DFT results

rVV10 predicts that a free-standing 2D crystal of monoclinic scandium hafnium telluride (ScHfTe₄) (No. 10) (3L) has a workfunction of 5.56 eV.
WC predicts that the (100) surface of LaAuZn2Si (Imm2) (12.7 Å film) has a workfunction of 3.46 eV.
WC predicts that a (110)-oriented surface of tetragonal La₂ScAg intermetallic (No. 99) (d_slab = 20.1 Å) has a workfunction of 2.29 eV.
HISS predicts that a (001)-oriented surface of orthorhombic Hf₂Zn₃ intermetallic (No. 63) (d_slab = 6.3 Å) has a workfunction of 4.36 eV.
HSE06 gives the (001) surface of WCr (Imma) (12.8 Å film) a workfunction of 4.96 eV.
r2SCAN predicts that a (010)-oriented surface of orthorhombic titanium oxide (Ti₆O) (No. 65) (d_slab = 8.1 Å) has a workfunction of 3.46 eV.
r2SCAN predicts that the (0001) surface of Ti3In2 (R-3m) (4.9 Å film) (remark: doubtful) has a workfunction of 4.38 eV.
HSEsol predicts that a (001)-oriented surface of orthorhombic SrCuSn₂ intermetallic (No. 63) (d_slab = 6.8 Å) has a workfunction of 4.15 eV.
optB86b-vdW gives a sheet of NbMoS4 (under +4% of biaxial strain in its plane) a workfunction of 6.26 eV.
HSE06 gives the (110) surface of TaNbVW (F-43m) (4.5 Å film) a workfunction of 4.61 eV.
GAM gives a (100)-oriented surface of tetragonal zirconium indium telluride (ZrInTe) (No. 139) (d_slab = 8.0 Å) a workfunction of 4.22 eV.
HSE06 predicts that a free-standing 2D crystal of monoclinic rhodium manganese selenide (RhMnSe₄) (No. 10) (1 monolayer) (remark: doubtful: this k-mesh is coarse for a metal) has a workfunction of 5.77 eV.
PBEsol gives trigonal In₂GaAs₂Sb(101̄0) surface (No. 164) (d_slab = 10.2 Å) a workfunction of 4.05 eV.
PBEsol gives the (10-10) surface of TiNbFe4 (P-3m1) (8.1 Å film) a workfunction of 4.20 eV.
LDA predicts that a (001)-oriented surface of tetragonal CaMg₄Ag₂ intermetallic (No. 136) (d_slab = 4.5 Å) (remark: doubtful) has a workfunction of 3.32 eV.
optB88-vdW predicts that a (001)-oriented surface of monoclinic Ti₂NbPd₈ intermetallic (No. 12) (d_slab = 12.0 Å) has a workfunction of 4.07 eV.
r2SCAN predicts that a (001)-oriented surface of orthorhombic HfCrAl₄ intermetallic (No. 51) (d_slab = 6.6 Å) has a workfunction of 4.35 eV.
LDA predicts that a (101̄0)-oriented surface of trigonal PtB (platinum monoboride) (No. 164) (d_slab = 15.9 Å) has a workfunction of 5.74 eV.
SG4 gives a (0001)-oriented surface of rhombohedral palladium telluride (Pd₃Te₂) (No. 155) (d_slab = 7.9 Å) a workfunction of 4.99 eV.
HSEsol gives a (110)-oriented surface of monoclinic W₂Co₃Pt₄ intermetallic (No. 12) (d_slab = 10.3 Å) (remark: doubtful) a workfunction of 4.50 eV.
WC gives tetragonal ordered ScSe₀.₈S₀.₂(100) surface (No. 87) (d_slab = 8.5 Å) a workfunction of 2.83 eV.
r2SCAN+rVV10 predicts that a (100)-oriented surface of tetragonal Ta₇Mo intermetallic (No. 139) (d_slab = 9.2 Å) has a workfunction of 4.92 eV.
HSE06 gives the (100) surface of WTi3Mo2C6 (C2/m) (13.7 Å film) a workfunction of 3.99 eV.
PBEsol gives a (101̄0)-oriented film of Zr₆CO₂ (film thickness ~15 Å, plane indexed on the ordered lattice, Se replacing the outermost O atoms) a workfunction of 3.74 eV.